Simulation summary

AlBP₂ (space group R3m, rhombohedral) by GGA-PBEsol -> shear modulus (Hill average) 72.20 GPa, Young's modulus (Hill average) 177.2 GPa, elastic constant C11 198.2 GPa, elastic constant C12 48.22 GPa, elastic constant C13 52.89 GPa
Ni2Si (space group I4/mmm), on the lattice of Pt2Si by GGA-PBEsol -> density of states within about 0.2 eV of the Fermi level 0.661 states/eV per atom, mean Fermi velocity 4.712 10⁵ m/s, largest spin moment on one atom 0.000 μB
GeSi3 (space group Fmm2), +2% uniaxial strain along [100] by GFN1-xTB (tight binding) -> energy relative to the unstrained cell 3.269 meV/atom, uniaxial stress, positive in tension 2.157 GPa
cubic BAs, under uniaxial strain of +1.2% in the [111] direction by PBE+D3 -> lowest optical phonon at the zone centre (negative if imaginary) 678.6 cm⁻¹